crystal; system; theory; remark; vibrational zero-point term in the forward activation barrier for ¹H [eV]; ΔZPE of the forward barrier for D [eV]; change in reverse barrier height due to zero-point energy, H case [eV]; ΔE_ZPE,rev (D) [eV]; ΔZPE of reaction for H [eV]; zero-point energy contribution to ΔE of reaction, with deuterium [eV]
regular Si-O bond near the interface of SiO2 on Si(001); 0.7 Å into the amorphous SiO2 from interface 1, total charge 0, reaction: among the atoms of Si-O + H2O, a step that breaks O-H and forms Si-O and O-H; DFT (r2SCAN); "one path at one site in one model; a more direct path may be much lower; the reactants have a lower arrangement; only H's modes are counted; not checked against measurements"; -0.130; -0.092; -0.125; -0.089; -0.005; -0.004
missing O atom near the interface of amorphous HfO₂ with amorphous InGaZn₄O₇; 0.1 Å into the amorphous InGaZn4O7 from interface 2, total charge 0, reaction: the O vacancy + H2 → 2 H on its cations; DFT (r2SCAN); "one path at one site in one model; more than one step, with one saddle converged; only H's modes are counted; not checked against measurements"; -0.178; -0.126; -0.123; -0.087; -0.054; -0.038
regular Si–O bond near the interface between amorphous SiO₂ and amorphous La₂O₃ on top of it; 2.7 Å into the amorphous SiO2 from interface 1, total charge 0, reaction: Si-O + a free H atom → Si• + H-O; DFT (r2SCAN); "one path at one site in one model; an end point may not be fully relaxed; may include a change elsewhere in the stack; more than one step, with one saddle converged; the path dips below its start; only H's modes are counted, with one too many at the saddle; not checked against measurements"; 0.199; 0.141; -0.027; -0.019; 0.226; 0.160
•Si≡O3 defect near the interface of SiO₂ on Si-strained Si₀.₇₅Ge₀.₂₅(001); 3.6 Å into the amorphous SiO2 from interface 2, total charge 0, reaction: Si-Cl + H2O → Si-OH + HCl; DFT (r2SCAN); "one path at one site in one model; the reactants have a lower arrangement; only H's modes are counted, with one too many at the saddle; not checked against measurements"; -0.008; -0.006; 0.100; 0.071; -0.108; -0.076
host O atom near the interface of a-Al₂O₃ on a-InGa₃Zn₂O₈; 0.7 Å into the amorphous Al2O3 from interface 1, total charge +1, reaction: O-H → H on another O, sought towards the channel's middle; DFT (r2SCAN); "one path at one site in one model; the reactants have a lower arrangement; only H's modes are counted; not checked against measurements"; -0.150; -0.106; -0.139; -0.098; -0.010; -0.007
a Si dangling bond (backed by two N and one O) near the interface of Si2N2O on Si(001); 3.5 Å into the amorphous Si2N2O from interface 1, total charge 0, reaction: Si• + HCl → Si-Cl + H; DFT (r2SCAN); "one path at one site in one model; an end point may not be fully relaxed; more than one step, with one saddle converged; the path dips below its start; the products have a lower arrangement; only H's modes are counted; not checked against measurements"; -0.141; -0.100; -0.016; -0.011; -0.125; -0.089
an O vacancy near the interface of SiO2 on the polar faces of 4H-SiC; 5.2 Å into the amorphous SiO2 from interface 1, the Si face, (0001), of 4H-SiC against SiO2, total charge 0, reaction: Si-Si + H2O → Si-OH + H-Si; DFT (r2SCAN); "one path at one site in one model; only H's modes are counted, with one too many at the saddle; not checked against measurements"; -0.116; -0.082; -0.046; -0.032; -0.070; -0.050
missing O atom near the interface of amorphous HfO₂ with amorphous InGaZnO₄; 0.7 Å into the amorphous HfO2 from interface 2, total charge 0, reaction: the O vacancy + H2 → 2 H on its cations; DFT (r2SCAN); "one path at one site in one model; a lower spin state wasn't relaxed; only H's modes are counted; not checked against measurements"; -0.161; -0.114; -0.140; -0.099; -0.021; -0.015
intact Si–O bond close to the interface between amorphous SiO₂ and the amorphous InGaZnO₄ beneath it (model 2); 2.1 Å into the amorphous SiO2 from interface 1, total charge 0, reaction: Si-O + a free H atom → Si• + H-O; DFT (r2SCAN); "one path at one site in one model; an end point may not be fully relaxed; a higher saddle may be missing; more than one step, with one saddle converged; the path dips below its end; only H's modes are counted; not checked against measurements"; 0.060; 0.043; -0.183; -0.130; 0.244; 0.172
near-interface Si dangling bond backed by three Si, HfO₂ on Si(001); 0.7 Å into the Si from interface 2, the lower (001) face of Si against HfO2, total charge 0, reaction: Si-H → bare Si + H in a nearby bond; DFT (r2SCAN); "one path at one site in one model; the products have a lower arrangement; only H's modes are counted; the same calculation in HSE06 missed its lab check"; -0.040; -0.028; -0.064; -0.045; 0.024; 0.017
missing O atom near the interface of amorphous HfO₂ with amorphous In₂O₃; 2.0 Å into the amorphous HfO2 from interface 1, total charge +1, reaction: H in the O vacancy → the vacancy + H on a nearby anion; DFT (r2SCAN); "one path at one site in one model; the products have a lower arrangement; only H's modes are counted; not checked against measurements"; -0.068; -0.048; -0.186; -0.131; 0.118; 0.084
a regular B-N bond near the interface of h-BN on monolayer MoS2; 1.8 Å into the h-BN from interface 1, total charge 0, reaction: among the atoms of B-N + H2, a step that breaks H-H and forms B-H and N-H; r2SCAN+rVV10; "one path at one site in one model; a more direct path may be much lower; an end point may not be fully relaxed; may include a change elsewhere in the stack; only H's modes are counted; not checked against measurements"; 0.008; 0.005; -0.162; -0.114; 0.169; 0.120
missing O atom near the interface of amorphous Al₂O₃ with amorphous SiO₂; 2.1 Å into the amorphous Al2O3 from interface 1, total charge +1, reaction: H in the O vacancy → the vacancy + H on a nearby anion; DFT (r2SCAN); "one path at one site in one model; the products have a lower arrangement; only H's modes are counted; not checked against measurements"; -0.068; -0.048; -0.142; -0.101; 0.075; 0.053
regular O atom near the interface of amorphous SiO2 on β-Ga2O3(-201); 1.3 Å into the amorphous SiO2 from interface 2, total charge +1, reaction: among the atoms of O-H, a step that breaks Ga-O, Ga-O and O-H and forms O-H; DFT (r2SCAN); "one path at one site in one model; a more direct path may be much lower; the products have a lower arrangement; only H's modes are counted; not checked against measurements"; -0.141; -0.100; -0.132; -0.094; -0.009; -0.006
missing O atom near the interface of amorphous HfO₂ with amorphous In₃GaZn₂O₈; 6.4 Å into the amorphous In3GaZn2O8 from interface 1, total charge +2, reaction: H in the O vacancy + H on a nearby anion → the vacancy + H2; DFT (r2SCAN); "one path at one site in one model; an end point may not be fully relaxed; the reactants have a lower arrangement; only H's modes are counted; not checked against measurements"; -0.124; -0.088; -0.062; -0.044; -0.062; -0.044
a Si dangling bond (backed by three Si) near the interface of HfO2/SiO2 on Si(001); 0.6 Å into the Si from interface 4, the lower (001) face of Si against SiO2, total charge 0, reaction: Si-H → H in one of that atom's back bonds; DFT (r2SCAN); "one path at one site in one model; only H's modes are counted; the same calculation in HSE06 missed its lab check"; -0.055; -0.039; -0.020; -0.014; -0.035; -0.025
a Ge dangling bond (backed by three Ge) near the interface of Al2O3 on Ge(001); 0.7 Å into the Ge from interface 1, the upper (001) face of Ge against Al2O3, total charge 0, reaction: Ge-H → bare Ge + H in a nearby bond; DFT (r2SCAN); "one path at one site in one model; the bonds that change differ from those named; may include a change elsewhere in the stack; more than one step, with one saddle converged; only H's modes are counted; not checked against measurements"; -0.077; -0.054; -0.076; -0.054; 0.000; 0.000
regular Hf–O bond near the interface between amorphous SiO₂ and amorphous HfO₂ on top of it; 2.1 Å into the amorphous HfO2 from interface 1, total charge 0, reaction: among the atoms of Hf-O + NH3, a step that breaks Hf-O, Hf-O, Hf-O, Hf-O, Hf-O, Hf-O, Hf-O and N-H and forms Hf-O, Hf-N, Hf-O and O-H; DFT (r2SCAN); "one path at one site in one model; a more direct path may be much lower; an end point may not be fully relaxed; more than one step, with one saddle converged; only H's modes are counted, with one too many at the saddle; not checked against measurements"; -0.038; -0.027; 0.002; 0.001; -0.039; -0.028
Si dangling bond back-bonded to two Si and one O near the interface of the Hf₀.₅Zr₀.₅O₂/SiO₂/Si(001) stack; 0.5 Å into the Si from interface 4, the lower (001) face of Si against SiO2, total charge 0, reaction: Si• + H2 → Si-H + H; DFT (r2SCAN); "one path at one site in one model; the released atom ends up bonded, not free; only H's modes are counted; the same calculation in HSE06 missed its lab check"; -0.145; -0.103; -0.201; -0.142; 0.056; 0.039
missing O atom near the interface of amorphous HfO₂ with amorphous Al₂O₃; 0.1 Å into the amorphous Al2O3 from interface 1, total charge +1, reaction: H in the O vacancy → the vacancy + H on a nearby anion; DFT (r2SCAN); "one path at one site in one model; only H's modes are counted; not checked against measurements"; -0.052; -0.037; -0.132; -0.093; 0.080; 0.056
a regular O atom near the interface of amorphous Al2O3 on amorphous InGaZn4O7; 3.8 Å into the amorphous InGaZn4O7 from interface 2, total charge +1, reaction: among the atoms of O-H, a step that breaks Zn-O, Zn-O and O-H and forms Zn-O and O-H; DFT (r2SCAN); "one path at one site in one model; a more direct path may be much lower; only H's modes are counted; not checked against measurements"; -0.142; -0.100; -0.143; -0.101; 0.001; 0.001
missing O atom near the interface of amorphous Al₂O₃ with amorphous InGaZnO₄; 0.2 Å into the amorphous InGaZnO4 from interface 1, total charge +2, reaction: H in the O vacancy + H on a nearby anion → the vacancy + H2; DFT (r2SCAN); "one path at one site in one model; only H's modes are counted; not checked against measurements"; -0.134; -0.095; -0.014; -0.010; -0.119; -0.084
N dangling bond (backed by two Al and one Ga) near the interface of Si₃N₄ on the polar faces of Al₀.₂₅Ga₀.₇₅N; 0.8 Å into the Al0.25Ga0.75N from interface 2, the N face, (000-1), of Al0.25Ga0.75N against Si3N4, total charge 0, reaction: N• + H2 → N-H + H; DFT (r2SCAN); "one path at one site in one model; the released atom ends up bonded, not free; the start is hardly a minimum; the H2 is bound to the site; only H's modes are counted, with one too many at the saddle; not checked against measurements"; -0.024; -0.017; -0.287; -0.203; 0.262; 0.186
near-interface As dangling bond back-bonded to one Al, one Ga and one In in Al₂O₃/As-terminated In₀.₅Ga₀.₅As(001); 1.1 Å into the In0.5Ga0.5As from interface 1, the upper As-terminated (001) face of In0.5Ga0.5As against Al2O3, total charge +1, reaction: As-H + H on an anion → bare As + H2; DFT (r2SCAN); "one path at one site in one model; the bonds that change differ from those named; only H's modes are counted; not checked against measurements"; -0.118; -0.084; -0.048; -0.034; -0.070; -0.050